Computed values

When Ba8Bi4Zr3O24 (I4/mmm) is calculated with r2SCAN meta-GGA, the atomic volume is 16 Å³ per atom.

We ran r2SCAN meta-GGA on Ba₂YTaO₆ (C2/m) and found that its distance between the nearest tantalum and oxygen atoms is 2.00 angstrom, its distance between the nearest yttrium and oxygen atoms is 2.24 angstrom and its distance between the nearest barium and oxygen atoms is 2.79 angstrom.

When CaY₃Ag₄ (P4/mmm) is calculated with r2SCAN meta-GGA, the Re(ε) at 633 nm is -4.4 and the imaginary part of the dielectric constant at a wavelength of 633 nm is 5.0.

We ran r2SCAN with spin–orbit coupling on LiMg₂TcN₄ (Pmn2₁) and found that its spin-orbit-induced spin splitting in the valence band is 0.00 meV and its spin-orbit-induced spin splitting in the conduction band is 0.00 meV.